- InZn11 in No. 141: DFT-r2SCAN energy of formation 0.04 eV per atom
- Ga3CuBa3 in No. 12: DFT-r2SCAN mean Bader charge (Ba) 1.10 e, mean Bader charge (Cu) -0.63 e, mean Bader charge (Ga) -0.89 e
- LaCuCl4 in I41/amd: r2SCAN+rVV10 shifted to the HSE06 gap onset of direct absorption at 1 per μm 4.29 eV, calculated onset above band gap 0.06 eV, onset of direct absorption at 10 per μm 4.40 eV, direct absorption at 589 nm 0.00 per μm, efficiency of an ideal solar cell 0.5 μm thick by direct absorption 0.0 %
- FeSiP6 in No. 12: DFT-r2SCAN reflectance (450 nm) 47 %, reflectance (550 nm) 45 %, reflectance (633 nm) 45 %, reflectance (650 nm) 45 %
- α-KrF2: r2SCAN+rVV10 mean electron mass 1.20 electron masses
- Al14ZnMg in No. 38: DFT-r2SCAN absorption of a small sphere in water (400 to 700 nm) 1.9 μm²/μm³, absorption of a small sphere in water (700 to 1350 nm) 0.57 μm²/μm³
- AuNb4C2O in No. 187: DFT-r2SCAN plasma frequency 4.53 eV, rms Fermi velocity 5.27 ×10⁵ m/s, resistivity times mean free path 13.2 ×10⁻¹⁶ Ω m², lowest plasma frequency 2.85 eV, highest plasma frequency 5.17 eV, resistivity times mean free path along best axis 10.1 ×10⁻¹⁶ Ω m²
- Mo2VS4 in No. 12: DFT-r2SCAN gap slope with pressure -29.3 meV/GPa, calculated gap slope with log volume 2.80 eV, calculated least direct gap slope with log volume 1.62 eV, log moment slope with log volume 1.99, hydrostatic bulk modulus 95.5 GPa
- CrNa2SbTe4 in No. 10: DFT-HSE06 calculated least direct gap 0.40 eV
- C14H13NO3S in P-1: r2SCAN+rVV10 elastic constant (C45) 0.0 GPa, elastic constant (C46) -1.0 GPa, elastic constant (C56) -0.4 GPa
- FrIn3Br8 in P-3m1: r2SCAN+rVV10 mean Bader charge (Fr) 0.88 e, mean Bader charge (In) 1.24 e, mean Bader charge (Br) -0.58 e
- Pd6WMg in No. 123: DFT-r2SCAN nearest neighbours (Pd–Pd) 2.71 Å, nearest neighbours (W–Pd) 2.71 Å, nearest neighbours (Mg–Pd) 2.76 Å